Simulation summary

α-cristobalite SiO2(101) with 4.9 Q³ silanols/nm², C atom (in C2H8NSi; bonded to 2 H, N and C) of the adsorbed product of the step O-SiH2(NEt2)* → O-SiH2(NHEt)* + CH2=CH2 (earlier: SiH2(NEt2)2 binds at O-H and loses NEt2 as HNEt2), adsorption density 0.61 nm⁻² | r²SCAN on r²SCAN+rVV10 geometries (remark: the product may have lower forms) | Bader charge of C (ground state): 0.35 e | Bader charge of C (with the core hole, counting its charge): -0.71 e | adsorbate's gain of Bader electrons with the core hole (which overstates the charge transfer): 0.09